Computed values

With PBE0-D3(BJ)/SMD//B3LYP-D4 with no outer waters, we obtain for the [GaI2(H2O)4]⁺(aq) → [GaI2(H2O)3]⁺(aq) step (octahedral → TBP, both in the singlet state) (balanced by liquid water) (remark: not checked against measurements) a ΔG⦵ at 25 °C of -3.2 kJ/mol. With LC-ωPBE-D3(BJ)/SMD//B3LYP-D4 with no outer waters, we obtain for the aqueous conversion of [Al(C9H6NO)(H2O)4]²⁺ (octahedral, singlet, ligand bound by 1 phenolic O and 1 ring N) to [Al(C9H7NO)(OH)(H2O)4]²⁺ (octahedral, singlet, ligand bound by 1 phenolic O, protonated at ring N) (balanced by liquid water; ligand, in any protonation state: 8-hydroxyquinolinate) (remark: not checked against measurements) a ΔG⦵ at 25 °C of 13.4 kJ/mol.